Calculated properties

DFT-PBEsol run on tetragonal ZrNi2Si2 (#139), under biaxial strain of -1% in the (100) plane finished: density of states within about 0.2 eV of the Fermi level = 0.568 states/eV per atom, energy relative to the unstrained cell = 2.678 meV/atom, mean in-plane stress, positive in tension = -3.302 GPa
DFT (LDA) run on L11 PtCo finished: density of states within about 0.2 eV of the Fermi level = 1.126 states/eV per atom, mean Fermi velocity = 3.791 10⁵ m/s, spin polarisation near the Fermi level = -63.54 %, largest spin moment on one atom = 1.802 μB; vs expt.: PtCo (CuAuI type, P4/mmm): ordered moment 1.6 μB (for Co, ordered)
DFT (LDA) run on monoclinic FePS4 (#12), using the FePSe4 cell parameters finished: density of states within about 0.2 eV of the Fermi level = 0.544 states/eV per atom, spin polarisation near the Fermi level = -93.00 %, largest spin moment on one atom = 1.037 μB
DFT-PBEsol run on orthorhombic Ti3In5 (#47) finished: density of states within about 0.2 eV of the Fermi level = 0.613 states/eV per atom
DFT-PBEsol run on rhombohedral Co2RuAl4 (#160) (remark: doubtful: the average over energy may be far from the value at the Fermi level itself, and can even change the other way) finished: density of states within about 0.2 eV of the Fermi level = 0.682 states/eV per atom
MS-PBEl run on EuCo4P3 (P4/mmm) finished: density of states within about 0.2 eV of the Fermi level = 0.501 states/eV per atom, spin polarisation near the Fermi level = 29.12 %, largest spin moment on one atom = 6.504 μB
DFT-PBEsol run on Mo2WCo3AlGe2 (Pm) finished: density of states within about 0.2 eV of the Fermi level = 1.112 states/eV per atom
SCAN+rVV10 run on orthorhombic Ta5Ru (#65) finished: density of states within about 0.2 eV of the Fermi level = 0.775 states/eV per atom
DFT (LDA) run on Mn3ZnGe2 (P6/mmm), on the lattice of Mn3SnGe2 finished: density of states within about 0.2 eV of the Fermi level = 0.985 states/eV per atom, spin polarisation near the Fermi level = 5.75 %, largest spin moment on one atom = 1.825 μB, magnetocrystalline anisotropy (positive for an easy axis) = -0.143 meV/atom, magnetocrystalline anisotropy per volume (positive for an easy axis) = -1.538 MJ/m³, orbital moment of the most magnetic element = 0.013 μB
WC run on Nb3MoRu2 (P4/mmm), -0.75% uniaxial strain along [001] (remark: doubtful: the k-mesh, or the interpolation on it, may be too coarse) finished: density of states within about 0.2 eV of the Fermi level = 0.786 states/eV per atom
rev-vdW-DF2 run on orthorhombic ZrTiSiGe (#47) finished: density of states within about 0.2 eV of the Fermi level = 0.528 states/eV per atom, mean Fermi velocity = 3.653 10⁵ m/s
DFT (r2SCAN) run on Ta3TiW2C3 (P3m1) finished: density of states within about 0.2 eV of the Fermi level = 0.454 states/eV per atom
vdW-DF-cx run on tetragonal Mn2FePt2CoAl2 (#115) finished: density of states within about 0.2 eV of the Fermi level = 0.406 states/eV per atom, spin polarisation near the Fermi level = 88.89 %, largest spin moment on one atom = 3.059 μB
HISS+SOC run on tetragonal PdAu6Sn (#139), using the PdAu6Ga cell parameters finished: density of states within about 0.2 eV of the Fermi level = 0.198 states/eV per atom
DFT (r2SCAN) run on rhombohedral ScBiFe2O6 (#146), without spin polarization finished: density of states within about 0.2 eV of the Fermi level = 0.772 states/eV per atom, energy relative to the ferromagnetic start = 1193 meV per Fe atom
DFT (r2SCAN) run on cubic Sr6In2O (#225), [111] axis strained uniaxially by +0.5% finished: density of states within about 0.2 eV of the Fermi level = 1.125 states/eV per atom, energy relative to the unstrained cell = 0.138 meV/atom, uniaxial stress, positive in tension = 0.270 GPa